At the MACE-MPA-0 (machine-learned potential) level, NaLi3Sb2Nb2O12 in R3 (remark: doubtful: the cell and its end members may not have kept one structure) shows an energy of mixing from Li2SbNbO6 and Na2SbNbO6 in the R3 structure of 14.06 meV/atom. According to PET-OMat-S (machine-learned potential), the (110) surface plane of SrAg<sub>2</sub> in Imma (4.1 Å film) has a surface energy of 0.64 J/m2. At the GFN1-xTB (tight binding) level, the Bi<sub>Ge</sub> defect (site 3 of 5) in Ge<sub>5</sub>Si<sub>9</sub> in R3m (6.67% Bi) shows a calculated widest gap near the Fermi level of 0.244 eV and a calculated gap between filled and empty levels of 0.000 eV. At the GFN1-xTB (tight binding) level, In3AlGa2P3As3 in P31m shows a shear modulus (Hill average) of 25.61 GPa, a Young's modulus (Hill average) of 67.84 GPa, a highest zone-centre vibration of the computed cell of 380.4 cm⁻¹, an energy of mixing from InGaPAs and InAlPAs in the P3m1 structure of -14.81 meV/atom, a Poisson's ratio (Hill average) of 0.324 and a Vickers hardness (empirical estimate) of 3.867 GPa. According to DFT (PBEsol), H substituting for O (1-fold site) in Zn4SnSiO8 in F-43m (1 in 32) has a calculated widest gap near the Fermi level of 1.402 eV and a calculated gap between filled and empty levels of 0.000 eV. At the PBE+D3(BJ) level, a sheet of VSn2PtS8 in P2 (2 layers) shows a net magnetic moment of 0.08 μB/atom. At the DFT (LDA) level, the Mo<sub>Ti</sub> defect in titanium monosilicide in Cmmm (1 in 16) shows a density of states within about 0.4 eV of the Fermi level of 0.610 states/eV per atom. According to DFT (PBEsol), the (110) surface plane of zinc-blende aluminum phosphide (7.7 Å film) has an ionization energy of 5.79 eV. At the AM05 level, the N<sub>O</sub> defect (site 1 of 2) in magnesium antimonate in P4<sub>2</sub>/mnm (1 in 24) shows a net spin moment of the cell of 1 μB and a largest spin moment on one atom of 0.571 μB. According to DFT (PBEsol), the (001) surface of eta-AuSn4 in Ccce (12.9 Å film) has a surface energy of 0.62 J/m2. According to DFT (PBEsol), ordered Mg<sub>0.5</sub>Hg<sub>0.5</sub>Se<sub>0.5</sub>Te<sub>0.5</sub> in R3m has a shear modulus (Hill average) of 12.75 GPa, a Young's modulus (Hill average) of 34.78 GPa, an elastic constant C11 of 65.40 GPa, an elastic constant C12 of 35.03 GPa, an elastic constant C13 of 29.38 GPa and an elastic constant C33 of 66.33 GPa. At the PET-OMAD-S (machine-learned potential) level, Ti<sub>3</sub>CN<sub>2</sub> in P-3m1 shows a shear modulus (Hill average) of 175.6 GPa, a Young's modulus (Hill average) of 431.1 GPa, an elastic constant C11 of 489.7 GPa, an elastic constant C12 of 140.3 GPa, an elastic constant C13 of 164.6 GPa and an elastic constant C33 of 457.2 GPa. According to revPBE, the (100) surface plane of TiNbGe<sub>2</sub>Si<sub>2</sub> in C2 (6.4 Å film) (remark: doubtful: it includes the strain energy of another functional's geometry) has a surface energy of 1.56 J/m2. At the DFT (LDA) level, the Sb<sub>Te</sub> defect in ordered Cd<sub>0.25</sub>Hg<sub>0.75</sub>Se<sub>0.5</sub>Te<sub>0.5</sub> in Cmm2 (1 in 8) (remark: doubtful: it includes the strain energy of another functional's geometry) shows a substitution energy of 0.82 eV. According to DFT (PBEsol), Na<sub>2</sub>CdS<sub>2</sub> in Ibam has a density of 3.184 g/cm³, a mean distance to the nearest neighbour of 2.623 Å, a lattice constant a of 6.864 Å, a lattice constant b of 10.77 Å, a lattice constant c of 6.279 Å and a mean distance from Cd to its 4 nearest neighbours of 2.553 Å. At the DFT (LDA) level, the (100) surface plane of RuGa<sub>3</sub> in P4<sub>2</sub>/mnm (12.8 Å film) shows a mean distance to the nearest neighbour of 2.420 Å, a distance between the film's outermost nuclei of 11.46 Å and a shortest distance between two atoms of 2.392 Å. According to DFT (PBEsol), the (010) surface plane of ZrTiNbN<sub>3</sub> in Imm2 (8.8 Å film) has a surface energy of 1.53 J/m2. According to DFT (LDA), the Ga<sub>Al</sub><sup>0</sup> defect (site 1 of 4) in ordered Ga<sub>0.5</sub>Al<sub>0.5</sub>P<sub>0.875</sub>As<sub>0.125</sub> in P3m1 (48-atom cell, from the pure elements) (remark: doubtful: it includes the strain energy of another functional's geometry) has a formation energy of 0.47 eV. At the DFT (PBEsol) level, the (11-20) surface plane of ordered Sc<sub>0.5</sub>Al<sub>0.5</sub>N in P3m1 (5.0 Å film) (remark: doubtful: it includes the strain energy of another functional's geometry) shows a surface energy of 1.70 J/m2. At the MS2 level, NbSi2C3 in P3m1 (remark: doubtful) shows a density of states within about 0.4 eV of the Fermi level of 0.350 states/eV per atom. At the DFT (PBE) level, the (11-20) surface plane of MgHgZnS<sub>3</sub> in P3m1 (4.0 Å film) shows an electron affinity of 3.33 eV. At the DFT (LDA) level, As substituting for P in MgCdPI in P3m1 (under -1% of biaxial strain in the (0001) plane (on the ordered crystal's own axes), 1 in 9) (remark: doubtful: it includes the strain energy of another functional's geometry) shows a substitution energy of 0.10 eV. According to DFT (PBE), IrPdGe in P4/nmm has a density of states within about 0.2 eV of the Fermi level of 0.688 states/eV per atom, an elastic constant C11 of 211.3 GPa, an elastic constant C12 of 120.2 GPa, an elastic constant C13 of 142.7 GPa, an elastic constant C33 of 249.7 GPa and an elastic constant C44 of -5.49 GPa. At the DFT (LDA) level, the (11-20) surface plane of manganese telluride in P6<sub>3</sub>/mmc (4.0 Å film) (remark: doubtful) shows a net magnetic moment of 1.17 μB/atom.